Calculated properties

## V5Cr4Ni (space group P4/mmm), (101) surface, 5.7 Å film
hybrid DFT (HSE06) results
vacuum work function: 3.69 eV

## (010)-oriented Ba1 Fe1 N3 surface (space group #12), t_film = 6.6 Å
DFT-PBEsol results
vacuum work function: 2.81 eV

## (100)-oriented In1 Mg2 Sn1 Sr1 surface (space group #107), t_film = 9.3 Å
BEEF-vdW results
remark: doubtful: the k-mesh, or the interpolation on it, may be too coarse
vacuum work function: 3.66 eV

## Ti2Rh6B (space group Fm-3m), (111) surface, 9.0 Å film
hybrid DFT (HSE06) results
vacuum work function: 5.18 eV